Calculated properties

compound  symmetry  functional  result
BaI2F8  I-4  r²SCAN  Ba 5p electron count per atom (filled states) 6.0; mean energy of the filled barium 5p states measured from the valence band edge -10.59 eV; I 5p electron count per atom (filled states) 3.0; mean energy of the filled iodine 5p states measured from the valence band edge -3.08 eV; F 2p electron count per atom (filled states) 5.5; mean energy of the filled fluorine 2p states measured from the valence band edge -3.72 eV
Na3GeSe3  P2_1/c  r2SCAN+rVV10  E_hull 0.0 meV atom⁻¹; cohesive energy per atom 3.24 eV atom⁻¹; ρ_calc 3.58 g/cm3
TlPH2Se2  C2/m  HSE  calculated smallest direct gap 2.50 eV; calculated band gap with SOC 2.14 eV; calculated minimum vertical band gap in the presence of SOC 2.34 eV
Ba2PaOsO8  P-1  r²SCAN  maximum sphere-projected spin moment 0.33 μ_B
Cs2Be3S4  Ibam  r²SCAN  E_hull 3 meV atom⁻¹; cohesive energy per atom 4.02 eV atom⁻¹; ρ_calc 3.58 g/cm3
Zr3Nb  Cmcm  r²SCAN  CIELAB lightness L* 82; redness (a*) 0.00; b* value 3; chroma in the CIE L*a*b* colour space 4
Au2Sb2Te  Cmc2_1  r2SCAN+rVV10  cell volume per atom 25 Å³ per atom
Nb14MoPt  P4/mmm  r²SCAN  density of electronic states at εF 0.87 per eV per atom